Calculated properties

Compound	Symmetry	Case	Theory	Remark	Result
YMn3In9	C2/m	-	r2SCAN	-	density of states N(E) averaged over approximately E_F ± 0.4 eV 0.512 states/eV per atom; spin polarization near the Fermi level -27.20 %; largest local magnetic moment (spin contribution) 3.939 μ_B
CoNi2Zn	P4mm	-	PBEsol	-	calculated bandgap 0.00 eV
CaPt2AlSn	P4/nmm	-	PBEsol	-	D_calc 9.604 g/cc; average nearest-neighbour interatomic distance 2.712 angstrom; cell length a 4.182 angstrom; c lattice constant 11.38 angstrom; average nearest-neighbor distance at the 5-coordinate Sn site 2.654 angstrom
K2InH5	P4/mmm	-	PET-OMat-S (machine-learned potential)	without LO-TO splitting	highest phonon wavenumber at q = 0 (without LO–TO splitting) 1324 1/cm
MgZn4S3Se2	Imm2	-	vdW-DF2	-	calculated direct gap E_g,dir 1.690 eV
LaInSeTe	R3m	-	WC	-	directional harmonic mean hole mass ⟨1/m_h*⟩⁻¹ 0.273 m_0
AuCu5	Pmmn	-	PBEsol	-	mean atomic volume 12.5 Å^3/atom
Al6GaP4As3	R3m	-0.8% biaxial strain in the (0001) plane	PET-MAD-S 1.6 (machine-learned potential)	-	mean atomic volume 21.2 Å^3/atom
AgCu2Al4	R-3m	at 6 GPa	PBEsol	-	density of states N(E) averaged over approximately E_F ± 0.2 eV 0.277 states/eV per atom
BaSrNiSbO6	F-43m	-1% biaxial strain in the (001) plane	PBEsol+DMFT	-	largest screened d-shell local moment in the paramagnetic phase 0.668 μ_B; max. instantaneous d moment 1.379 μ_B; quasiparticle mass enhancement 2.475
In3As2Sb	P-3m1	-	SCAN	-	calculated bandgap 0.00 eV
PaRu2In	Fm-3m	-1.6% biaxial strain in the (001) plane	rVV10	doubtful: the average over energy may be far from the value at the Fermi level itself, and can even change the other way	density of states N(E) averaged over approximately E_F ± 0.2 eV 0.537 states/eV per atom; avg. Fermi velocity v_F 2.829 10⁵ m/s
Ta4CrFe3	I4/mmm	I4/mmm order with 42% unlike pairs	PBEsol	-	heat of formation -0.16 eV per atom
Cs2TaBr6	Fm-3m	-	SevenNet-l3i5 (machine-learned potential)	-	bulk modulus B 9 GPa
KHgF3	Pm-3m	-	HSE06	-	bulk modulus B 57 GPa
Co7Ag	Fmm2	+3% biaxial strain in the (001) plane	PBEsol	doubtful	elastic strain energy 21.50 meV atom⁻¹